According to r2SCAN meta-GGA, the 193Ir Mössbauer resonance in tetragonal Rh4IrIn5 (space group P4/mmm) has an Ir isomer shift relative to Ir metal of -1.52 mm/s.
According to r2SCAN meta-GGA, tetragonal La2Ni3IrGe4 (space group P-4m2) has a main component Vzz of the EFG tensor at La of -2.16 ×10²¹ V/m², a ηQ(La) of 0.24, a size of the La NMR quadrupolar coupling CQ of 10.7 MHz and a highest-frequency La NQR line of 2.29 MHz.